Simulation summary

r2SCAN0 predicts that Sr$_7$MnZr$_8$(BO$_3$)$_{16}$ in R-3, no. 148 has a ρ$_{calc}$ of 4.09 g/cm³ and an energy relative to the most stable decomposition products of 17 meV atom⁻¹.